DFT results

According to PBE, cubic Ag₂O has a lattice parameter a of 4.822 Å, a ρ_calc of 6.865 g/cc, an average nearest-neighbor distance ⟨d_NN⟩ of 2.088 Å and a separation of the closest pair of atoms of 2.088 Å. As measured, it has a = 4.736 Å (cuprite type, 298 K) and a density of 7.14 g/cm³ (298 K).
According to rev-vdW-DF2, a two-dimensional crystal of orthorhombic BN [Fmm2] (5 ML) has a VBM depth below vacuum of 5.86 eV.